Calculated properties

Within DFT (r2SCAN), Hf3FeAl3Ge2 (space group P-62m) is found to have a quadrupole coupling size (Ge) of 21.4 MHz and a highest NQR line (Ge) of 3.57 MHz. Within r2SCAN+rVV10, C8H20Br2CoO6 (space group P-1) is found to have a quadrupole coupling size (Br) of 95.4 MHz and a highest NQR line (Br) of 50.0 MHz. SrCuTeO5 (space group C2/c) was studied in r2SCAN+U, where its quadrupole coupling size (Cu) equals 109 MHz, its highest NQR line (Cu) equals 54.5 MHz, its field gradient Vzz (Te) equals 16.5 ×10²¹ V/m² and its field gradient's asymmetry (Te) equals 0.30. Within r2SCAN+U, Sr2MnSbO6 (space group I4/m) is found to have a quadrupole coupling size (Mn) of 16.6 MHz, a highest NQR line (Mn) of 4.97 MHz, a field gradient Vzz (Sb) of -10.1 ×10²¹ V/m², a field gradient's asymmetry (Sb) of 0.00, a quadrupole coupling size (Sb) of 132 MHz and a highest NQR line (Sb) of 39.7 MHz. LiTl2ZnCl5 (space group Cmc2_1) was studied in r2SCAN+rVV10, where its quadrupole coupling size (Zn) equals 6.86 MHz and its highest NQR line (Zn) equals 2.00 MHz. La2CoGe (space group P2_1/m) was studied in DFT (r2SCAN), where its quadrupole coupling size (Ge) equals 3.04 MHz and its highest NQR line (Ge) equals 0.501 MHz. CaHfRh2 (space group P4/mmm) was studied in DFT (r2SCAN), where its quadrupole coupling size (Hf) equals 166 MHz, its highest NQR line (Hf) equals 35.6 MHz, its field gradient Vzz (Rh) equals 0.58 ×10²¹ V/m² and its field gradient's asymmetry (Rh) equals 0.00. C10H8Br2N2Zn (space group C2/c) was studied in r2SCAN+rVV10, where its quadrupole coupling size (Zn) equals 17.7 MHz, its highest NQR line (Zn) equals 5.11 MHz, its field gradient Vzz (Br) equals 24.5 ×10²¹ V/m², its field gradient's asymmetry (Br) equals 0.17, its quadrupole coupling size (Br) equals 183 MHz and its highest NQR line (Br) equals 91.7 MHz. ZrPd7Sb2 (space group I4/mmm) was studied in DFT (r2SCAN), where its quadrupole coupling size (Sb) equals 69.8 MHz and its highest NQR line (Sb) equals 20.9 MHz. Within DFT (r2SCAN), BaCa2MgZn4 (space group R-3m) is found to have a quadrupole coupling size (Ca) of 2.48 MHz, a highest NQR line (Ca) of 0.532 MHz, a field gradient Vzz (Mg) of -0.29 ×10²¹ V/m², a field gradient's asymmetry (Mg) of 0.00, a quadrupole coupling size (Mg) of 1.40 MHz and a highest NQR line (Mg) of 0.420 MHz. Within r2SCAN+rVV10, Cs2RuCl4F2 (space group I4/mmm) is found to have a quadrupole coupling size (Ru) of 183 MHz, a highest NQR line (Ru) of 54.8 MHz, a field gradient Vzz (Cl) of 17.6 ×10²¹ V/m², a field gradient's asymmetry (Cl) of 0.36, a quadrupole coupling size (Cl) of 34.8 MHz and a highest NQR line (Cl) of 17.8 MHz. Within DFT (r2SCAN), PtGeS (space group Pca2_1) is found to have a quadrupole coupling size (S) of 1.24 MHz and a highest NQR line (S) of 0.672 MHz.